Simulation summary

LAK on r2SCAN geometries predicts that an O atom (bonded to 1 In, 1 Ga and 2 Zn; 3.35 Å from the defect) at an O vacancy (charge 0; the missing O was bonded to 2 In and 1 Zn; nearest metals In at 1.8 Å, Zn at 2.2 Å, In at 2.5 Å, Ga at 3.3 Å and In at 3.6 Å) in low-density non-crystalline InGaZnO4 (mass density 4.75 g/cm³) (remark: such values missed their lab check; a learned potential made the glass; includes a lasting rearrangement of the glass) has a quadrupole coupling C_Q of ¹⁷O of 2.09 MHz. HSE06 on r2SCAN geometries predicts that an O atom (bonded to 3 In and 1 Ga at 1.87 to 2.51 Å) in amorphous indium gallium oxide with an atomic In:Ga ratio of 3:1 (defect-free, quenched sample 1) (remark: such values missed their lab check; a learned potential made the glass) has a quadrupole coupling C_Q of ¹⁷O of -3.34 MHz. LAK on r2SCAN geometries gives an O atom (bonded to 1 Ga and 3 Zn; 3.71 Å from the defect) at interstitial H (charge -1; as a hydroxyl; nearest metals Zn at 2.4 Å, Zn at 2.5 Å, Ga at 2.5 Å, Ga at 2.8 Å and In at 3.2 Å) in amorphous In-Ga-Zn oxide (In:Ga:Zn = 1:1:4) (remark: such values missed their lab check; a learned potential made the glass; it may ionize in a larger cell; metals trap two of the electrons, and in HSE06 such forms are almost never as stable as charge +1; includes a lasting rearrangement of the glass) a quadrupole coupling C_Q of ¹⁷O of -2.49 MHz. HSE06 on r2SCAN geometries gives an O atom (bonded to 4 In; 3.06 Å from the defect) at an O vacancy holding two H (charge +2; as one H on metal and a hydroxyl; the missing O was bonded to 3 In; nearest metals In at 2.1 Å, In at 2.5 Å, Zn at 2.8 Å, In at 2.9 Å and Zn at 3.4 Å) in amorphous In-Ga-Zn oxide (In:Ga:Zn = 4:2:3) (remark: such values missed their lab check; a learned potential made the glass) a quadrupole coupling C_Q of ¹⁷O of 2.24 MHz. r2SCAN meta-GGA gives an O atom (bonded to 2 Ga and 2 Zn; to 2 Ga and 1 Zn without the defect; 2.89 Å from the defect) at an O vacancy (charge +2; the missing O was bonded to 2 In and 2 Zn; nearest metals Zn at 1.7 Å, In at 2.6 Å, Ga at 3.0 Å, Zn at 3.1 Å and Zn at 3.2 Å) in amorphous In-Ga-Zn-O (In:Ga:Zn = 1:1:2) (remark: such values missed their lab check; a learned potential made the glass; includes a lasting rearrangement of the glass) a quadrupole coupling C_Q of ¹⁷O of 3.41 MHz and a field-gradient asymmetry η of 0.51. r2SCAN meta-GGA gives an O atom (bonded to 2 In, 1 Ga and 1 Zn; 2.97 Å from the defect) at an O vacancy holding one H (charge +1; as H on metal; the missing O was bonded to 2 In and 2 Zn; nearest metals Zn at 1.9 Å, In at 2.1 Å, In at 2.9 Å, Zn at 3.1 Å and Ga at 3.1 Å) in amorphous In-Ga-Zn-O (In:Ga:Zn = 3:1:2) (remark: such values missed their lab check; a learned potential made the glass) a quadrupole coupling C_Q of ¹⁷O of 1.44 MHz and a field-gradient asymmetry η of 0.22. LAK on r2SCAN geometries predicts that an O atom (bonded to 1 In and 3 Zn; 3.22 Å from the defect) at an O vacancy holding one H (charge +1; as H on metal; the missing O was bonded to 1 In, 1 Ga and 1 Zn; nearest metals Ga at 1.8 Å, In at 2.0 Å, Zn at 2.8 Å, In at 3.4 Å and Zn at 3.7 Å) in amorphous In-Ga-Zn-O (In:Ga:Zn = 5:1:6) (remark: such values missed their lab check; a learned potential made the glass) has a quadrupole coupling C_Q of ¹⁷O of -2.37 MHz. r2SCAN meta-GGA predicts that an O atom (bonded to 1 In and 3 Zn; 2.99 Å from the defect) at an O vacancy holding one H (charge -1; as H on metal; the missing O was bonded to 4 In; nearest metals In at 1.9 Å, In at 2.2 Å, In at 2.3 Å, In at 2.7 Å and Zn at 2.9 Å) in amorphous indium zinc oxide with an atomic In:Zn ratio of 1:2 (remark: such values missed their lab check; a learned potential made the glass; it may ionize in a larger cell; metals trap two of the electrons, and in HSE06 such forms are almost never as stable as charge +1) has a quadrupole coupling C_Q of ¹⁷O of -3.14 MHz and a field-gradient asymmetry η of 0.63. r2SCAN meta-GGA predicts that an O atom (bonded to 3 Ga; to 2 Ga and 1 Zn without the defect; 1.64 Å from the defect) at an O vacancy (charge +2; the missing O was bonded to 3 Ga; nearest metals Ga at 1.7 Å, Ga at 1.9 Å, Zn at 3.1 Å, Zn at 3.3 Å and Ga at 3.4 Å) in amorphous In-Ga-Zn oxide (In:Ga:Zn = 1:3:2) (remark: such values missed their lab check; a learned potential made the glass; includes a lasting rearrangement of the glass) has a quadrupole coupling C_Q of ¹⁷O of 6.16 MHz and a field-gradient asymmetry η of 0.31. r2SCAN meta-GGA predicts that an O atom (bonded to 4 Zn; 3.84 Å from the defect) at an O vacancy (charge +2; the missing O was bonded to 4 Zn; nearest metals Zn at 2.3 Å, Zn at 2.7 Å, Zn at 2.8 Å, Zn at 3.4 Å and Zn at 3.7 Å) in amorphous gallium zinc oxide with an atomic Ga:Zn ratio of 1:5 (remark: such values missed their lab check; a learned potential made the glass) has a quadrupole coupling C_Q of ¹⁷O of -3.01 MHz and a field-gradient asymmetry η of 0.37. HSE06 on r2SCAN geometries gives an O atom (bonded to 2 In and 1 Ga at 1.88 to 2.12 Å) in amorphous In-Ga-Zn-O (In:Ga:Zn = 2:1:2) (defect-free, quenched sample 2) (remark: such values missed their lab check; a learned potential made the glass) a quadrupole coupling C_Q of ¹⁷O of 5.47 MHz. r2SCAN meta-GGA predicts that an O atom (bonded to 3 In; 2.77 Å from the defect) at an O vacancy holding two H (charge +2; as one H on metal and a hydroxyl; the missing O was bonded to 3 In and 1 Zn; nearest metals In at 2.0 Å, In at 2.5 Å, In at 2.6 Å, Zn at 2.6 Å and In at 3.6 Å) in amorphous In-Ga-Zn oxide (In:Ga:Zn = 5:1:3) (remark: such values missed their lab check; a learned potential made the glass) has a quadrupole coupling C_Q of ¹⁷O of 6.25 MHz and a field-gradient asymmetry η of 0.42. r2SCAN meta-GGA predicts that an O atom (bonded to 1 In and 2 Ga; 3.84 Å from the defect) at interstitial H (charge -1; as H on metal; nearest metals In at 1.7 Å, Ga at 2.5 Å, Ga at 2.6 Å, Zn at 3.2 Å and Ga at 3.3 Å) in amorphous In-Ga-Zn-O (In:Ga:Zn = 2:2:1) (remark: such values missed their lab check; a learned potential made the glass; usually not the lowest form at this charge; includes a lasting rearrangement of the glass) has a quadrupole coupling C_Q of ¹⁷O of 5.40 MHz and a field-gradient asymmetry η of 0.50. LAK on r2SCAN geometries predicts that an O atom (bonded to 3 Ga; 3.18 Å from the defect) at an O vacancy (charge 0; the missing O was bonded to 3 Ga; nearest metals Ga at 1.4 Å, Ga at 1.6 Å, Ga at 2.1 Å, Ga at 2.8 Å and Ga at 3.4 Å) in amorphous In-Ga-Zn-O (In:Ga:Zn = 1:4:1) (remark: such values missed their lab check; a learned potential made the glass) has a quadrupole coupling C_Q of ¹⁷O of 5.09 MHz. HSE06 on r2SCAN geometries gives an O atom (bonded to 3 In and 1 Zn; 3.32 Å from the defect) at an O vacancy (charge 0; the missing O was bonded to 1 In and 3 Zn; nearest metals In at 1.5 Å, Zn at 1.7 Å, Zn at 2.4 Å, Zn at 2.4 Å and In at 3.4 Å) in amorphous indium zinc oxide with an atomic In:Zn ratio of 1:1 (remark: such values missed their lab check; a learned potential made the glass) a quadrupole coupling C_Q of ¹⁷O of -2.07 MHz. LAK on r2SCAN geometries predicts that an O atom (bonded to 4 In; 2.35 Å from the defect) at an O vacancy (charge +2; the missing O was bonded to 3 In; nearest metals In at 2.2 Å, In at 2.6 Å, In at 2.7 Å, In at 3.4 Å and In at 3.7 Å) in amorphous In2O3 (remark: such values missed their lab check; a learned potential made the glass; includes a lasting rearrangement of the glass) has a quadrupole coupling C_Q of ¹⁷O of 3.77 MHz. LAK on r2SCAN geometries gives an O atom (neighbours Ga at 2.02 Å (which has 5 O), In at 2.17 Å (5 O), In at 2.19 Å (6 O), Ga at 2.27 Å (4 O); 2.37 Å from the defect) at an O vacancy (charge 0; the missing O was bonded to 3 In and 1 Ga; nearest metals Ga at 1.8 Å, In at 1.8 Å, In at 2.2 Å, In at 2.5 Å and Ga at 3.3 Å) in amorphous indium gallium oxide with an atomic In:Ga ratio of 1:1 (remark: such values missed their lab check; a learned potential made the glass) a quadrupole coupling C_Q of ¹⁷O of 2.20 MHz and a field-gradient asymmetry η of 0.77. HSE06 on r2SCAN geometries predicts that an O atom (bonded to 2 Ga and 1 Zn; 3.63 Å from the defect) at interstitial H (charge -1; as H on metal; nearest metals Zn at 1.7 Å, Ga at 1.7 Å, Zn at 2.3 Å, Zn at 2.7 Å and Ga at 3.1 Å) in amorphous In-Ga-Zn-O (In:Ga:Zn = 4:1:1) (remark: such values missed their lab check; a learned potential made the glass; usually not the lowest form at this charge) has a quadrupole coupling C_Q of ¹⁷O of 5.81 MHz.